DFT results

optB88-vdW predicts that Pb₂Ge₂Se₂STe₃ in Cm, No. 8 (remark: doubtful: it includes the strain energy of another functional's geometry) has an energy of mixing ΔE_mix (reference states: Pb₂Ge₂Se₃Te₃ and Pb₂Ge₂S₃Te₃, both in space group Cm) of -4.515 meV/atom.